{"compound": "CsLiTeBr₄Cl₂", "space_group": "C2, no. 5", "system": "pressure: 2 GPa", "method": "GGA-PBEsol", "mean electron effective mass [m_e]": 0.99}
{"compound": "ScAgSe₂", "space_group": "P-3m1, no. 164", "method": "mBEEF", "mean electron effective mass [m_e]": 0.72}